Calculated properties

LAK on r2SCAN geometries run on amorphous InGaZnO4 (cooled at 3 K/ps), O atom (bonded to 1 In, 1 Ga and 2 Zn; 2.78 Å from the defect) at an O vacancy holding one H (charge -1; as H on metal; the missing O was bonded to 3 Ga; nearest metals Ga at 1.9 Å, Ga at 2.4 Å, Ga at 2.5 Å, Ga at 2.7 Å and Zn at 3.4 Å) (remark: such values missed their lab check; a learned potential made the glass; it may ionize in a larger cell; metals trap two of the electrons, and in HSE06 such forms are almost never as stable as charge +1) finished: ¹⁷O QCC (C_Q) = -3.66 MHz
LAK on r2SCAN geometries run on amorphous In-Ga-Zn oxide (In:Ga:Zn = 1:3:6), O atom (bonded to 1 In and 2 Zn; to 1 In and 3 Zn without the defect; 3.11 Å from the defect) at interstitial H (charge -1; as a hydroxyl; nearest metals Zn at 2.4 Å, Zn at 2.7 Å, In at 2.7 Å, In at 2.7 Å and In at 2.8 Å) (remark: such values missed their lab check; a learned potential made the glass; metals trap two of the electrons, and in HSE06 such forms are almost never as stable as charge +1; includes a lasting rearrangement of the glass) finished: ¹⁷O QCC (C_Q) = 3.96 MHz
HSE06 on r2SCAN geometries run on a-InGaZnO (In:Ga:Zn = 5:1:6), O atom (bonded to 1 In and 3 Zn; 3.69 Å from the defect) at an O vacancy (charge +2; the missing O was bonded to 4 In; nearest metals In at 1.8 Å, In at 2.2 Å, In at 2.2 Å, In at 2.8 Å and In at 3.6 Å) (remark: such values missed their lab check; a learned potential made the glass; includes a lasting rearrangement of the glass; the sign means little, as η is near 1) finished: ¹⁷O QCC (C_Q) = 2.04 MHz
r2SCAN run on amorphous Ga-Zn oxide (Ga:Zn = 1:2), O atom (bonded to 1 Ga and 3 Zn; 2.83 Å from the defect) at an O vacancy holding one H (charge -1; as H on metal; the missing O was bonded to 1 Ga and 3 Zn; nearest metals Zn at 1.5 Å, Zn at 1.6 Å, Zn at 1.8 Å, Zn at 2.0 Å and Zn at 3.3 Å) (remark: such values missed their lab check; a learned potential made the glass; metals trap two of the electrons, and in HSE06 such forms are almost never as stable as charge +1) finished: ¹⁷O QCC (C_Q) = -1.64 MHz, quadrupole asymmetry parameter η = 0.12